* vanadium nitride VN in No. 187, Ni dissolved, rich limits from the elemental reference phases or the onset of spontaneous vacancy formation, neglecting secondary compound phases: PBEsol on r2SCAN geometries (remark: the same calculation in r2SCAN missed its lab check; this route is in doubt) equilibrium Ea for N-vacancy-assisted diffusion from the ground-state site, V-rich 4.48 eV, activation energy for N-vacancy-mediated diffusion at equilibrium under N-rich conditions, referenced to the most stable site 12.75 eV